crystal  system  method  remark  result
amorphous In-Ga-Zn oxide (In:Ga:Zn = 2:1:2)  O atom (bonded to 1 In, 1 Ga and 1 Zn; 2.68 Å from the defect) at interstitial H (charge +1; as a hydroxyl; nearest metals Zn at 2.5 Å, Ga at 2.5 Å, Zn at 2.5 Å, In at 2.7 Å and In at 2.7 Å)  r2SCAN meta-GGA  such values missed their lab check; a learned potential made the glass; includes a lasting rearrangement of the glass  nuclear quadrupole coupling constant C_Q of ¹⁷O 4.22 MHz; asymmetry parameter η of the electric field gradient tensor 0.77
Si0.5Ge0.5(100)-(2×1), with one Cl on each dimer atom  Si atom (in SiH3; bonded to 3 H, and to Ge of the surface) of reacted Si2H6 (split into ClH3Si (with Cl from the slab, with no bond to the surface) and SiH3 (on Ge)), coverage 0.82 per nm²  r2SCAN ΔSCF on r2SCAN+rVV10 geometries  its lab check passed, but had no case like this; one random arrangement of the alloy; other products may be lower  BE(Si 2p3/2) relative to E_vac of the surface prior to adsorption (single-line experimental calibration) 105.53 eV; Si 2p3/2 binding energy shift relative to the substrate peak 0.22 eV; initial-state contribution to the Si 2p3/2 core-level shift relative to the substrate peak -0.86 eV; relaxation contribution to the Si 2p3/2 chemical shift with respect to the substrate peak 1.08 eV
bare Co(0001) surface  surface Co atom (bonded to H and 9 Co, and to O of the adsorbate; 0.1 Å above the adsorbate-free surface's top heavy atom) beside the adsorbed product of the step OMe* → H2C=O* + H* (earlier: OMe is adsorbed alone), surface coverage 1.19 nm⁻²  RPBE ΔSCF on r2SCAN+rVV10 geometries  its calibration, in a metal, may not carry over; the product may have lower forms; about the mean of a spin-split line  EB(Co 2p3/2) (EF = 0, calibrated to one experimental line) 778.14 eV
wurtzite gallium(III) nitride  F–Zn defect pair (F_i–Zn_Ga), charge 0, C1 symmetry, local vibrational mode: the 2nd highest of 2, mainly a stretch of Zn-F, in a phonon gap  r2SCAN meta-GGA  the structure may be metastable in r2SCAN  fractional contribution of the defect's fluorine atom to the kinetic energy of the mode 0.40; squared amplitude of the normalised mass-weighted eigenvector on one N atom at a distance of 1.52 Å from the defect F 0.35; fraction of the mode's kinetic energy on a Zn atom 1.94 Å from the defect's F atom 0.18; tilt of the defect F atom's oscillation direction away from the c-axis 67 °